{"compound": "ZrTaSi", "space_group": "I4/mmm, #139", "system": "+1.5% shear deformation between [001] and [100]", "method": "SG4", "DOS within ~0.2 eV of E_F [states/eV per atom]": 0.499, "strain energy E_s [meV/atom]": 1.106, "shear stress τ [GPa]": 1.334}
{"compound": "MgYCuZn", "space_group": "F-43m, #216", "system": "in the MgScCuZn lattice", "method": "HISS", "DOS within ~0.2 eV of E_F [states/eV per atom]": 0.408, "⟨v_F⟩ [10⁵ m/s]": 6.387}
{"compound": "Rb4I3BrF4", "space_group": "Amm2, #38", "method": "HISS", "calculated band-gap energy [eV]": 3.23}
{"compound": "RbTaF3", "space_group": "Pm-3m", "method": "PET-OMat-S (machine-learned potential)", "V/N [Å³/atom]": 17.4}